Calculations on mercury at the zinc position (Hg_Zn) in MgPd9Zn2 (P4/mmm) (1 out of 8) with r2SCAN yield a lattice parameter a of 3.906 angstrom, a lattice parameter c of 11.71 angstrom, a mean distance between the dopant and its 12 nearest neighbours of 2.808 angstrom and an atomic volume change ΔΩ/Ω_0 of 0.949 %.
Experiment gives FeO (Fm-3m) a = 4.299 Å (rock salt, 299 K) and a density of 5.6 g/cm³ (293 K). With r2SCAN, we obtain for B1 FeO a lattice parameter a of 4.264 angstrom, a ρ of 6.156 g/cm3, a mean nearest-neighbor separation of 2.132 angstrom and a mean separation ⟨d⟩ between iron and its 6 closest neighbors of 2.132 angstrom.